Simulation summary

| Crystal | Space group | System | Theory | Remark | Result |
|---|---|---|---|---|---|
| AgHfZn₄ | P6/mmm, #191 | in the MgHfZn₄ lattice | HSE06 | - | theoretical band gap 0.00 eV |
| FeBe₃ | P4/mmm, #123 | +1.6% strain along the [110] axis, no transverse cell relaxation | rev-vdW-DF2 | not the ground state | theoretical band gap 0.00 eV |
| YMoN₃ | Ama2, #40 | biaxially strained by -0.75% in the (010) plane | r2SCAN | - | lowest optical phonon at the zone centre (negative if imaginary) 84.62 cm⁻¹; mean electronic relative permittivity 7.598; long-wavelength refractive index (mean over directions) 2.756 |
| Ba₂OsBiO₆ | R3̄, #148 | - | r2SCAN+SOC | not the ground state | electron effective mass 0.47 m_e |
| Y₃AlGeO₈ | Cm, #8 | - | optPBE-vdW | doubtful | hole mass (harmonic mean over directions) 2.504 m_e |
| Ta2SiGe3 | C2 | - | r2SCAN | - | density of states within about 0.2 eV of the Fermi level 0.271 states/eV per atom; Drude plasma energy (mean over directions) 3.864 eV; resistivity times mean free path, ρλ (mean over directions) 20.81 10⁻¹⁶ Ω m² |
| HfPdIn | P63/mmc | - | r2SCAN | - | resistivity times mean free path, ρλ (along c) 5.368 10⁻¹⁶ Ω m² |
| In₂PdClBr₃ | Amm2, #38 | - | r2SCAN+SOC | - | formation energy -0.74 eV/atom |
| L12 MnNi₃ | - | ε_biax = +1.6% in the (001) plane, all other strains zero | PBEsol | - | lowest optical phonon at the zone centre (negative if imaginary) 206.8 cm⁻¹ |
| LaYSe₄ | C2/m, #12 | - | PBEsol | - | formation energy -1.61 eV/atom |
| NbTi₅C₆ | P3̄m1, #164 | - | SG4 | - | density of states within about 0.4 eV of the Fermi level 0.220 states/eV per atom |
| HfRh₄Zn₂Si | P4/mmm, #123 | - | PBEsol | - | lowest optical phonon at the zone centre (negative if imaginary) 105.9 cm⁻¹; resistivity from phonons at 300 K (in the basal plane) 16.06 μΩ cm; resistivity from phonons at 300 K (along c) 15.13 μΩ cm; electron-phonon coupling constant λ 0.200; electrons' mean free path at 300 K 21.20 nm |
| AlLaSn | P6₃/mmc, #194 | - | r2SCAN | - | volume 26.9 Å³/atom |
| PbGeSi₂O₈ | Immm, #71 | - | PBEsol | - | transverse speed of sound in a polycrystal 4.077 km/s; elastic Debye temperature 634.3 K |
| ordered AgBr₀.₂I₀.₈ | I4/mmm, #139 | - | LDA | - | hole mass (harmonic mean over directions) 0.494 m_e |
| HfRhNiZn | I4̄m2, #119 | - | HSE06 | - | bulk modulus 176 GPa |
| TaTiPd₄Zn₂ | Cmmm, #65 | - | PET-OMat-S (machine-learned potential) | - | shear modulus (Hill average) 60.17 GPa; Young's modulus (Hill average) 162.5 GPa; highest zone-centre vibration of the computed cell 234.9 cm⁻¹; energy of mixing from TiPd2Zn and TaPd2Zn in the I4/mmm structure -5.292 meV/atom; Poisson's ratio (Hill average) 0.350; longitudinal speed of sound in a polycrystal 4.924 km/s |
| RbKTe₅ | Cm, #8 | - | PET-OMat-S (machine-learned potential) | - | formation energy -0.54 eV/atom |
| BaMn₂Sb₂O | P4/mmm, #123 | in the BaMn₂As₂O lattice | LDA | - | magnetic moment 0.00 μB/atom |
| marcasite-type ruthenium dinitride | - | under uniaxial strain of +4.5% in the [001] direction | LDA (VWN) | doubtful: the average over energy may be far from the value at the Fermi level itself, and can even change the other way | density of states within about 0.2 eV of the Fermi level 0.516 states/eV per atom |
| NaAgS | P63/mmc | - | vdW-DF3-opt2 | without LO-TO splitting | highest zone-center phonon 212 cm-1 |
| ordered Mg₀.₆Zn₀.₄O | C2/m, #12 | biaxially strained by -1.5% in the (010) plane | r2SCAN+D3(BJ) | - | energy relative to the unstrained cell 5.199 meV/atom; mean in-plane stress, positive in tension -6.052 GPa |
| barium hexafluoropalladate | Fm3̄m, #225 | - | HSE06 | - | theoretical band gap 4.54 eV |
| GaAl₂N₃ | Imm2, #44 | biaxially strained by +2% in the (001) plane | r2SCAN | - | lattice constant a 3.184 Å; lattice constant b 9.552 Å; lattice constant c 4.311 Å; density 4.197 g/cm³; mean distance to the nearest neighbour 1.908 Å; shortest distance from N to its first shell of neighbours 1.896 Å |